Task: estimate the binary-encounter-Bethe (BEB) theory on G0W0 levels//ωB97X-D3(BJ) result for gaseous HF (name: hydrogen fluoride) (remark: this method missed its lab check).
Answer: peak total electron-impact ionization cross section 1.74 Å²

Task: estimate the binary-encounter-Bethe (BEB) theory on G0W0 levels//ωB97X-D3(BJ) result for gaseous Sn(vinyl)3 (name: trivinyltin) (remark: this method missed its lab check).
Answer: peak total electron-impact ionization cross section 20.6 Å²

Task: estimate the binary-encounter-Bethe (BEB) theory on Hartree-Fock orbitals with an ωB97M-V threshold result for gaseous SOCl2 (name: thionyl chloride) (remark: this method missed its lab check).
Answer: peak total electron-impact ionization cross section 9.73 Å²

Task: estimate the binary-encounter-Bethe (BEB) theory on G0W0 levels//ωB97X-D3(BJ) result for gaseous C2HF3 (name: trifluoroethylene) (remark: this method missed its lab check).
Answer: peak total electron-impact ionization cross section 7.13 Å²

Task: estimate the binary-encounter-Bethe (BEB) theory on G0W0 levels//ωB97X-D3(BJ) result for gaseous MgH(tBu) (name: (tert-butyl)hydridomagnesium) (remark: this method missed its lab check).
Answer: peak total electron-impact ionization cross section 16.0 Å²

Task: estimate the binary-encounter-Bethe (BEB) theory on G0W0 levels//ωB97X-D3(BJ) result for gaseous SbCl2I (name: dichloroiodoantimony) (remark: this method missed its lab check).
Answer: peak total electron-impact ionization cross section 16.8 Å²

Task: estimate the binary-encounter-Bethe (BEB) theory on G0W0 levels//ωB97X-D3(BJ) result for gaseous GaMe(SiMe3) (name: methyl(trimethylsilyl)gallium) (remark: this method missed its lab check).
Answer: peak total electron-impact ionization cross section 20.8 Å²

Q: What does binary-encounter-Bethe (BEB) theory on G0W0 levels//ωB97X-D3(BJ) give for gaseous SiCl(NMe2)2 (name: chlorobis(dimethylamido)silicon) (remark: this method missed its lab check)?
A: The peak total electron-impact ionization cross section is 23.9 Å².

Task: estimate the binary-encounter-Bethe (BEB) theory on Hartree-Fock orbitals with an ωB97M-V threshold result for gaseous In(C5Me5) (name: (pentamethylcyclopentadienyl)indium) (remark: this method missed its lab check).
Answer: peak total electron-impact ionization cross section 28.8 Å²

Task: estimate the binary-encounter-Bethe (BEB) theory on G0W0 levels//ωB97X-D3(BJ) result for gaseous GaBr3(OMe2) (name: tribromo(dimethyl ether)gallium) (remark: this method missed its lab check).
Answer: peak total electron-impact ionization cross section 23.0 Å²

Q: What does binary-encounter-Bethe (BEB) theory on G0W0 levels//ωB97X-D3(BJ) give for gaseous AlH3(PMe3) (name: trihydrido(trimethylphosphine)aluminium) (remark: this method missed its lab check)?
A: The peak total electron-impact ionization cross section is 17.8 Å².

Task: estimate the binary-encounter-Bethe (BEB) theory on G0W0 levels//ωB97X-D3(BJ) result for gaseous IrH2Cl (name: chlorodihydridoiridium) (remark: not checked against measurements).
Answer: peak total electron-impact ionization cross section 11.6 Å² and electron energy at the peak of the ionization cross section 68 eV

Task: estimate the binary-encounter-Bethe (BEB) theory on G0W0 levels//ωB97X-D3(BJ) result for gaseous PO(OH)2 (name: dihydroxooxophosphorus) (remark: this method missed its lab check).
Answer: peak total electron-impact ionization cross section 8.24 Å²

Task: estimate the binary-encounter-Bethe (BEB) theory on G0W0 levels//ωB97X-D3(BJ) result for gaseous Zr(NEtMe)2 (name: bis(ethylmethylamido)zirconium) (remark: not checked against measurements; a ground state's spin is unsure; spin-contaminated).
Answer: peak total electron-impact ionization cross section 30.4 Å² and electron energy at the peak of the ionization cross section 68 eV

Task: estimate the binary-encounter-Bethe (BEB) theory on G0W0 levels//ωB97X-D3(BJ) result for gaseous Si(CH2tBu)F3 (name: trifluoro(neopentyl)silane) (remark: this method missed its lab check).
Answer: peak total electron-impact ionization cross section 19.2 Å²

Task: estimate the binary-encounter-Bethe (BEB) theory on G0W0 levels//ωB97X-D3(BJ) result for gaseous SiH3(NHMe) (name: (methylamino)silane) (remark: this method missed its lab check).
Answer: peak total electron-impact ionization cross section 10.1 Å²